Q: What does r2SCAN+rVV10 give for C4H16Cl4CuN6 (C2/c, no. 15)?
A: The E_form is -0.43 eV per atom.

Task: estimate the DFT (r2SCAN) result for Ca13Pd2 (P-1).
Answer: elastic modulus c11 34.7 GPa, elastic modulus c12 10.6 GPa, elastic modulus c13 10.5 GPa, elastic modulus c22 33.7 GPa, elastic modulus c23 13.2 GPa and elastic modulus c33 33.7 GPa